First-principles data

Rb2AgAuI6 in C2/m was studied in r²SCAN+rVV10, where its E_form equals -0.78 eV per atom.